Calculated properties

L12 Rh3Nb was studied in WC, where its density of states within about 0.2 eV of the Fermi energy equals 0.568 states/eV per atom and its Fermi-surface average of vF equals 5.202 10⁵ m/s.